Simulation summary

r2SCAN meta-GGA predicts that AgBiNCl (space group R3m) has a calculated band gap Eg of 1.00 eV.
r2SCAN meta-GGA predicts that ScBP2 (space group P-3m1) has a cell volume per atom of 15.1 Å³/atom.
DFT (PBE) gives infinite-layer SrFeO2 (space group P4/mmm) (no spin) (remark: doubtful) a relative energy vs. the run started from ferromagnetic order of 737.4 meV per Fe atom.
PET-MAD-S 1.6 (machine-learned potential) gives TiWTe8 (space group P422) a stiffness matrix element C44 of 6.92 GPa, a Poisson's ratio (Voigt–Reuss–Hill average) of 0.251, a longitudinal acoustic velocity (polycrystalline average) of 2.680 km s⁻¹, a polycrystalline shear wave velocity of 1.545 km s⁻¹ and an elastic-constant Debye temperature TD of 164.5 K.
DFT (PBEsol) predicts that ScBPAs (space group R3m) has a lowest zone-centre optic mode frequency (negative when imaginary) of 19.09 cm^-1.
r2SCAN+rVV10 predicts that Sn3C2Ge (space group P3m1) has a cell volume per atom of 20.1 Å³/atom.
DFT (PBE) gives CoNiAl2 (space group P4/mmm) (+1.2% biaxial strain in the (100) plane) a near-Fermi-level density of states (DOS, window half-width ≈ 0.2 eV) of 0.547 states/eV per atom and a mean magnitude of the group velocity on the Fermi surface of 3.911 10⁵ m/s.
revPBE gives vacancy-ordered double perovskite K2PtBr6 (space group Fm-3m) an effective mass of electrons of 0.66 m_0.